1. Ca2RhO4 in Pbam, No. 55: r2SCAN average volume of calcium atoms by Bader partitioning 11.4 Å3, average volume of rhodium atoms by Bader partitioning 11.7 Å3, average volume of oxygen atoms by Bader partitioning 12.8 Å3
2. FrCOF3 in P21/c, No. 14: r2SCAN average volume of francium atoms by Bader partitioning 41.6 Å3, average volume of carbon atoms by Bader partitioning 2.2 Å3, average volume of oxygen atoms by Bader partitioning 18.2 Å3, average volume of fluorine atoms by Bader partitioning 16.4 Å3
3. Pt3B in P6322: r2SCAN average volume of platinum atoms by Bader partitioning 16.5 Å3, average volume of boron atoms by Bader partitioning 5.2 Å3
4. La8CuGe5 in I-4, No. 82: r2SCAN average volume of lanthanum atoms by Bader partitioning 25.3 Å3, average volume of copper atoms by Bader partitioning 30.9 Å3, average volume of germanium atoms by Bader partitioning 35.1 Å3
5. Zr2Zn2In in Cmmm, No. 65: r2SCAN average volume of zirconium atoms by Bader partitioning 16.9 Å3, average volume of zinc atoms by Bader partitioning 17.6 Å3, average volume of indium atoms by Bader partitioning 25.2 Å3
6. AcMo2O7F in P2/c, No. 13: r2SCAN average volume of actinium atoms by Bader partitioning 22.5 Å3, average volume of molybdenum atoms by Bader partitioning 9.9 Å3, average volume of oxygen atoms by Bader partitioning 17.0 Å3, average volume of fluorine atoms by Bader partitioning 19.2 Å3
7. SrInSn2 in P4/mmm, No. 123: r2SCAN average volume of strontium atoms by Bader partitioning 21.4 Å3, average volume of indium atoms by Bader partitioning 25.8 Å3, average volume of tin atoms by Bader partitioning 35.5 Å3
8. Y2Sc4Au3C3 in C2/c, No. 15: r2SCAN average volume of yttrium atoms by Bader partitioning 15.5 Å3, average volume of scandium atoms by Bader partitioning 10.3 Å3, average volume of gold atoms by Bader partitioning 28.2 Å3, average volume of carbon atoms by Bader partitioning 18.4 Å3